First-principles data

reaction of adsorbed cyclo[CH(O)CH2CH2CHCHCH] with adsorbed O to adsorbed cyclo[CCHCH(O)CH2CH2CH] and OH on Ru(0001) by RPBE//rev-vdW-DF2 (remark: not checked against measurements) -> reaction energy E_rxn, non-interacting separate adsorbates 0.73 eV